Relaxed structures from a DFT study of a free-standing (101) film of 8 cation layers cut from polar orthorhombic (Pca21) ZrO2; polar axis c, 1×2 cell, with 1 × (OH⁻ added on the positive face and H⁺ added on the negative face) per 74 Å² cell

They can include metastable forms, forms that only their symmetry keeps from distorting, and reference structures, such as a clean host or a free molecule. Many lattices were held, and may come from another functional. Learned potentials proposed many of the starting structures, and made any amorphous part.

A film (2 H, 65 O and 32 Zr atoms), relaxed in r2SCAN+rVV10:
99
Lattice="5.0622 0 0 0 14.6506 0 0 0 30.5" pbc="T T F"
H 0.411 8.283 6.993
O 0.586 7.618 7.656
O 4.199 10.581 9.434
Zr 0.996 7.311 9.528
O 4.955 2.282 9.559
O 2.271 5.695 9.561
O 2.35 2.073 9.728
O 2.16 13.209 9.668
O 1.685 9.453 9.76
O 4.887 5.506 9.872
Zr 0.813 11.467 9.945
Zr 1.188 0.38 10.015
Zr 1.103 3.902 10.012
O 4.832 13.404 10.057
O 4.486 7.877 10.723
Zr 3.329 9.533 10.948
Zr 3.701 2.176 11.247
Zr 3.537 5.939 11.323
Zr 3.466 13.011 11.437
O 2.565 3.988 11.47
O 2.089 7.469 11.451
O 2.236 11.349 11.459
O 2.575 0.233 11.593
O 0.222 0.936 11.688
O 0.046 3.753 11.826
O 4.819 11.199 11.81
O 4.687 6.467 13.051
O 2.629 9.414 13.094
O 4.682 13.62 13.148
O 2.803 2.115 13.251
Zr 1.281 7.6 13.324
Zr 1.275 11.035 13.35
Zr 1.196 0.248 13.4
Zr 1.462 3.728 13.391
O 2.344 5.649 13.355
O 2.246 12.945 13.404
O 0.18 9.297 13.81
O 0.391 2.062 14.12
Zr 3.754 5.756 14.941
Zr 3.695 13.031 14.944
O 0.356 4.618 14.993
O 2.427 7.592 15.023
O 0.216 11.761 15.017
O 2.467 0.223 15.076
O 2.628 11.017 15.146
Zr 3.743 1.877 15.219
O 2.761 3.753 15.191
Zr 3.717 9.229 15.172
O 4.94 0.008 15.605
O 4.886 7.41 15.656
Zr 1.379 3.869 16.822
O 2.74 5.714 16.804
Zr 1.335 11.158 16.843
O 2.718 12.979 16.829
O 4.794 2.667 16.883
O 4.746 9.964 16.856
O 2.4 1.829 17.005
Zr 1.358 7.29 17.041
O 2.366 9.147 17.008
Zr 1.379 14.616 17.043
O 0.312 12.836 17.649
O 0.327 5.507 17.674
O 2.445 3.793 18.587
O 2.395 11.097 18.629
O 0.307 0.756 18.682
Zr 3.739 2.007 18.671
O 0.283 8.082 18.664
Zr 3.705 9.296 18.673
O 2.707 7.252 18.842
Zr 3.712 12.7 18.846
O 2.719 14.584 18.834
Zr 3.724 5.379 18.879
O 4.775 10.947 19.512
O 4.788 3.604 19.56
Zr 1.35 0.029 20.465
O 2.628 1.887 20.501
Zr 1.331 7.36 20.463
O 2.622 9.217 20.492
O 4.688 6.223 20.596
O 2.316 12.678 20.629
O 4.692 13.551 20.572
O 2.313 5.339 20.67
Zr 1.274 10.853 20.888
Zr 1.255 3.575 21
O 0.201 9.006 21.31
O 0.242 1.63 21.393
O 2.259 7.363 22.234
Zr 3.582 1.622 22.348
Zr 3.731 5.613 22.347
Zr 3.699 12.767 22.252
O 2.337 14.641 22.306
O 0.164 4.298 22.449
Zr 3.617 8.862 22.396
O 0.288 11.723 22.387
O 2.735 3.402 22.64
O 2.845 10.812 22.566
O 4.43 7.195 23.315
O 4.514 14.458 23.409
H 0.414 14.437 23.507

A film (2 H, 65 O and 32 Zr atoms), relaxed in r2SCAN+rVV10:
99
Lattice="5.0622 0 0 0 14.6506 0 0 0 32.3" pbc="T T F"
H 0.433 8.263 6.996
O 0.603 7.611 7.673
O 4.209 10.588 9.448
Zr 1.013 7.312 9.547
O 4.972 2.275 9.595
O 2.287 5.695 9.583
O 2.171 13.218 9.695
O 2.367 2.073 9.762
O 1.696 9.457 9.779
O 4.905 5.505 9.896
Zr 1.122 3.903 10.039
Zr 0.821 11.469 9.963
Zr 1.201 0.384 10.055
O 4.844 13.407 10.088
O 4.498 7.878 10.735
Zr 3.342 9.536 10.966
Zr 3.717 2.178 11.281
Zr 3.556 5.945 11.346
O 2.584 3.994 11.495
O 2.104 7.471 11.469
O 2.243 11.355 11.48
Zr 3.473 13.013 11.461
O 2.586 0.235 11.634
O 0.231 0.935 11.733
O 4.826 11.186 11.825
O 0.066 3.754 11.853
O 4.708 6.474 13.076
O 2.638 9.422 13.106
O 4.698 13.592 13.168
O 2.829 2.133 13.287
Zr 1.308 7.604 13.347
Zr 1.189 0.243 13.448
Zr 1.482 3.739 13.414
O 2.367 5.656 13.379
Zr 1.278 11.029 13.367
O 2.25 12.94 13.442
O 0.19 9.287 13.816
O 0.415 2.076 14.157
O 0.376 4.628 15.01
Zr 3.776 5.774 14.968
O 2.461 7.605 15.039
O 0.202 11.723 15.044
Zr 3.705 13.021 14.964
O 2.498 0.229 15.102
Zr 3.76 1.896 15.245
O 2.784 3.777 15.224
Zr 3.744 9.234 15.196
O 2.628 11.004 15.178
O 4.976 0.001 15.582
O 4.926 7.411 15.69
Zr 1.392 3.881 16.834
O 2.767 5.763 16.85
O 2.721 12.972 16.842
O 4.794 2.698 16.91
O 4.805 9.893 16.884
Zr 1.344 11.15 16.875
O 2.395 1.841 17.023
O 2.416 9.137 17.04
Zr 1.391 14.61 17.045
Zr 1.368 7.328 17.105
O 0.352 5.518 17.669
O 0.309 12.834 17.662
O 0.268 0.751 18.649
O 2.458 3.823 18.604
O 2.427 11.08 18.631
Zr 3.71 2.011 18.698
Zr 3.749 9.286 18.708
O 0.376 8.087 18.791
O 2.71 14.587 18.83
Zr 3.782 5.418 18.867
O 2.781 7.292 18.938
Zr 3.7 12.688 18.872
O 4.809 10.912 19.478
O 4.782 3.63 19.582
Zr 1.287 0.032 20.422
O 2.582 1.893 20.493
O 2.37 5.331 20.649
O 4.845 6.158 20.602
Zr 1.494 7.405 20.632
O 2.695 9.316 20.587
O 2.237 12.688 20.598
O 4.656 13.508 20.608
Zr 1.257 10.853 20.909
Zr 1.252 3.538 20.956
O 0.172 1.671 21.326
O 0.367 8.873 21.529
O 2.202 0.004 22.213
Zr 3.712 5.394 22.185
O 2.869 7.309 22.341
O 4.889 11.301 22.279
Zr 3.586 12.912 22.312
Zr 3.589 1.481 22.403
O 0.356 4.43 22.499
O 2.884 3.456 22.565
Zr 3.747 9.435 22.557
O 2.461 11.05 22.654
O 4.362 14.462 23.319
O 4.113 9.05 24.429
H 3.757 8.908 25.304
